Simulation summary

formula  space group  functional  density of states at the Fermi level [per eV per atom]
Ti2IrPdCu2In2  #115  r²SCAN  0.57
Sr2Rh3AuSn4  #115  r²SCAN  0.57
La2Au3Al5  #72  r²SCAN  0.44
CaMg3Ga2  #12  r²SCAN  0.35
La2RhPdAu  P21/m  r²SCAN  0.71
Ir2Zn3Al8  #65  r²SCAN  0.33
Hf2Ag3In2  #12  r²SCAN  0.54
LaAg2Si2  #139  r²SCAN  0.25
EuMo(PO4)2  P-1  r2SCAN+U  0.57
antiperovskite Tm3InN  -  r²SCAN  0.37
Ta4W2Ga3C3  #15  r²SCAN  0.36
Hf2Mo3Al4  #69  r²SCAN  0.55